Calculated properties

We ran r2SCAN on the (001) surface of ScHfNi [Pnma] (15.3 Å film) and found that its near-Fermi-level density of states (DOS, window half-width ≈ 0.2 eV) is 0.789 states/eV per atom.
We ran r2SCAN+D3(BJ) on Al substituting for Pt (next to 6 S) in Sn2Pt2S5Se3 [P3m1] (1 in 6) and found that its ΔE_sub is -1.43 eV.
We ran HSE06 on a neutral Nb vacancy (site 2 of 2) in Nb4AuZnC2 [P-6m2] (32-atom cell, from the pure elements) (remark: doubtful: it includes the strain energy of another functional's geometry) and found that its ΔEf is 4.12 eV.
When Mn on the Nb site (Mn_Nb) in Cr3Si-type Nb3Si (1 in 24) is calculated with PBEsol, the ΔE_sub is 0.12 eV.
We ran r2SCAN on BaCaCdAsBi [Cmc21] and found that its cell volume per atom is 31.8 Å^3/atom.
We ran WC on ZnNiRhTa [I-4m2] and found that its cell volume per atom is 13.6 Å^3/atom.
We ran r2SCAN on the (1 1 0) CsCl-type ZnRh surface (14.7 Å film) and found that its electron work function is 4.85 eV.
When In5Al2NP6 [P1] is calculated with r2SCAN, the lattice constant a is 3.992 angstrom, the lattice parameter b is 8.879 angstrom and the length of lattice vector c is 9.815 angstrom.
When a neutral In-on-Mg antisite in MgTi4InC2 [P-6m2] (32-atom cell, from the pure elements) is calculated with BLYP (remark: doubtful: it includes the strain energy of another functional's geometry), the ΔEf is -0.92 eV.
When a neutral Li vacancy in Li2MnI5 [Cm] (32-atom cell) is calculated with PBEsol+DMFT, the maximum dynamically screened moment of a d shell in the paramagnetic state is 4.351 μ_B and the largest instantaneous d-shell magnetic moment is 4.428 μ_B.
When a neutral N vacancy defect (Vac_N) (next to 1 B) in Ga2BN3 [Imm2] (30-atom cell) is calculated with r2SCAN (remark: doubtful: two programs disagree under PBEsol), the total spin moment ms of the cell is 0.999 μ_B.
When the (1 1 0) B2 UAs surface (9.8 Å film) is calculated with PBEsol (remark: doubtful: the result may have an error that comes from the set-up or the analysis), the largest on-site spin moment is 2.225 μ_B.